According to LAK on r2SCAN geometries, an O atom (bonded to 1 Ga and 2 Zn; 3.15 Å from the defect) at an O vacancy with one H 2.8 Å away (charge -1; as H on metal; the missing O was bonded to 2 Ga and 2 Zn; the metals nearest to the vacant site are Ga at 1.5 Å, Ga at 1.6 Å, Zn at 2.5 Å, Zn at 2.8 Å and Ga at 3.6 Å) in low-density non-crystalline InGaZnO4 (mass density 5.24 g/cm³) (remark: such values missed their lab check; a learned potential made the glass; metals trap two of the electrons, and in HSE06 such forms are almost never as stable as charge +1) has a quadrupole coupling C_Q of ¹⁷O of -3.67 MHz.